{"compound": "ZrCp(NMe2)3 adsorbed on amorphous SiO2 with 4.1 Si-CH3 per nm²", "system": "molecular adsorbate, areal density 0.69 nm⁻²", "method": "rev-vdW-DF2//r2SCAN+rVV10", "remark": "not checked against measurements; one small patch, and a learned potential made the glass", "adsorption energy, negative when adsorption is favourable [eV]": -0.72}